Computed values

gas-phase ion-pair formation e⁻ + ZnEtPh → ZnPh⁻ + C2H5⁺ + e⁻; B2GP-PLYP-D3(BJ)//ωB97X-D3(BJ) (remark: not checked against measurements); thermochemical threshold at 0 K 9.78 eV
gas-phase dipolar dissociation e⁻ + Al(GeH3)Cl2 → AlCl2⁻ + GeH3⁺ + e⁻; CCSD(T)//ωB97X-D3(BJ) (remark: not checked against measurements); thermochemical threshold at 0 K 8.61 eV
the gas-phase dissociative electron attachment e⁻ + Ge(NHMe)4 → Ge(NHMe)3⁻ + NHMe; B2GP-PLYP-D3(BJ)//ωB97X-D3(BJ) (remark: not checked against measurements); thermochemical threshold at 0 K 1.88 eV
gas-phase dissociative electron attachment e⁻ + InMe3 → InMe2⁻ + CH3; r2SCAN-D4//ωB97X-D3(BJ) (remark: not checked against measurements); thermochemical threshold at 0 K 1.25 eV
gas-phase dissociative ionization e⁻ + Pd(allyl)(NH2) → Pd(allyl)⁺ + NH2 + 2 e⁻; PBE0-D3(BJ)//ωB97X-D3(BJ) (remark: not checked against measurements); thermochemical threshold at 0 K 9.20 eV
electron-impact cracking of ZrFCl2 gas to ZrFCl⁺ + Cl + 2e⁻; r2SCAN-D4//ωB97X-D3(BJ) (remark: not checked against measurements); thermochemical threshold at 0 K 12.56 eV
gas-phase dissociative electron attachment e⁻ + AlMe(SiMe3) → AlMe + SiMe3⁻; r2SCAN-D4//ωB97X-D3(BJ) (remark: not checked against measurements); thermochemical threshold at 0 K 0.87 eV
gas-phase dissociative electron attachment e⁻ + AuMe2(PMe3) → AuMe2⁻ + PMe3; B2GP-PLYP-D3(BJ)//ωB97X-D3(BJ) (remark: not checked against measurements); thermochemical threshold at 0 K -1.43 eV
Br⁻ production by DEA to gas-phase PbBr2 with PbBr as the neutral fragment; B2GP-PLYP-D3(BJ)//ωB97X-D3(BJ) (remark: not checked against measurements); thermochemical threshold at 0 K -0.31 eV
the gas-phase dissociative electron attachment e⁻ + Si2H6 → Si2H5 + H⁻; CCSD(T)//ωB97X-D3(BJ) (remark: not checked against measurements); thermochemical threshold at 0 K 3.05 eV
gas-phase dissociative ionization e⁻ + HfEt(NMe2) → Hf(NMe2)⁺ + C2H5 + 2 e⁻; B2GP-PLYP-D3(BJ)//ωB97X-D3(BJ) (remark: not checked against measurements; the spin-orbit correction may lower a closed shell slightly too much); thermochemical threshold at 0 K 8.62 eV
the gas-phase dissociative ionization e⁻ + Rh(allyl)(CO) → Rh(allyl) + CO⁺ + 2 e⁻; CCSD(T)//ωB97X-D3(BJ) (remark: not checked against measurements); thermochemical threshold at 0 K 15.93 eV